{"compound": "phosphosilicate glass with one P to eight Si (modelled as Si32P4O74)", "system": "one HCl molecule, at one cell's lowest site, centred 3.03 Å from the nearest atom of the undisturbed glass, closest contact H to O 1.78 Å", "method": "r2SCAN on r2SCAN+rVV10 geometries", "remark": "not checked against measurements; the glass is a bond-switching model; for the intact gas, which may also react with the glass", "incorporation energy relative to the isolated gas species (negative if bound) [eV]": -0.22}
{"compound": "Si28B6P4O75 glass (a borophosphosilicate with Si, B and P in the atomic proportions 14:3:2)", "system": "one N2 molecule, guest in the most stable position of one cell, its centre 3.13 Å from the nearest atom of the empty glass, nearest guest–host pair N–O at 2.96 Å", "method": "rev-vdW-DF2 on r2SCAN+rVV10 geometries", "remark": "not checked against measurements; the glass is a bond-switching model", "incorporation energy relative to the isolated gas species (negative if bound) [eV]": -0.27}